Compound  Symmetry  System  Theory  Result
GeSi₂  I4₁/amd, tetragonal  uniaxial [100] strain of -2%  DFT (PBEsol)  strain energy Es 4.111 meV atom⁻¹; uniaxial stress σ (positive in tension) -3.147 GPa
B₂PSb  R3m, rhombohedral  uniaxial [112̄0] strain of +1%  optB88-vdW  strain energy Es 1.108 meV atom⁻¹; uniaxial stress σ (positive in tension) 2.377 GPa
Zr4Si2CN  P-3m1  -2.25% biaxial strain in the (0001) plane, other dimensions held  MACE-MPA-0 (machine-learned potential)  strain energy Es 18.62 meV atom⁻¹; average in-plane normal stress (+ tensile, − compressive) -8.449 GPa
zirconium germanate  I4₁/amd, tetragonal  -1% (001) biaxial strain  PET-MAD-S 1.6 (machine-learned potential)  strain energy Es 2.655 meV atom⁻¹; average in-plane normal stress (+ tensile, − compressive) -3.672 GPa
KInS  P21/m  +3% biaxial strain in the (001) plane, other dimensions held  r2SCAN+SOC  strain energy Es 5.409 meV atom⁻¹; average in-plane normal stress (+ tensile, − compressive) 0.897 GPa
B2AsSb  R3m  +1.6% biaxial strain in the (0001) plane  DFT (PBEsol)  strain energy Es 7.225 meV atom⁻¹; average in-plane normal stress (+ tensile, − compressive) 4.493 GPa
cadmium cyanamide  I4̄2d, tetragonal  -1.5% (100) biaxial strain  DFT (r2SCAN)  strain energy Es 1.385 meV atom⁻¹; average in-plane normal stress (+ tensile, − compressive) -0.855 GPa
Mg6SeTe5  R3  +1% biaxial strain in the (10-10) plane  BEEF-vdW  strain energy Es 1.157 meV atom⁻¹; average in-plane normal stress (+ tensile, − compressive) 0.567 GPa
ordered Ga₀.₇₅Al₀.₂₅P₀.₂₅As₀.₇₅  Pmm2, orthorhombic  [010] axis strained by +1.5%, remaining dimensions unchanged  DFT (LDA)  strain energy Es 2.178 meV atom⁻¹; uniaxial stress σ (positive in tension) 2.158 GPa
ordered Si₀.₅Ge₀.₂₅Sn₀.₂₅  P3m1, trigonal  -3% equibiaxial strain in (101̄0), other strain components zero  GFN1-xTB (tight binding)  strain energy Es 25.68 meV atom⁻¹; average in-plane normal stress (+ tensile, − compressive) -5.891 GPa
alpha-copper indium diselenide  -  +2.4% (110) biaxial strain  N12  strain energy Es 8.187 meV atom⁻¹; average in-plane normal stress (+ tensile, − compressive) 2.352 GPa
BaCa₂OP₂Sr  I4mm, tetragonal  uniaxial [001] strain of +1%  DFT (PBEsol)  strain energy Es 0.620 meV atom⁻¹; uniaxial stress σ (positive in tension) 0.815 GPa